{"formula": "initially bare Mo(110), then modified (added Br: 7.2 per nm²)", "case": "recoil ejection of Br from the surface, kick along the outward normal to the Br atom, which has 3 Br-Mo bonds to the surface and is outermost, 0.84 nm² cell at 0 K, one trajectory after a recoil of 3.983 eV", "xc": "r2SCAN molecular dynamics", "remark": "the fragment may still share charge with the slab where its flight was stopped", "magnetic moment from the spin density inside the Br's atomic spheres at a simulation time of 17.1 fs [μB]": 0.00, "magnetic moment from the spin density inside the Br's atomic spheres at a simulation time of 37.1 fs [μB]": 0.00, "magnetic moment from the spin density inside the Br's atomic spheres at a simulation time of 60.4 fs [μB]": 0.00, "magnetic moment from the spin density inside the Br's atomic spheres at a simulation time of 82.91 fs [μB]": 0.00, "magnetic moment from the spin density inside the Br's atomic spheres at a simulation time of 114.22 fs [μB]": 0.00, "magnetic moment from the spin density inside the Br's atomic spheres at a simulation time of 149.69 fs [μB]": 0.27}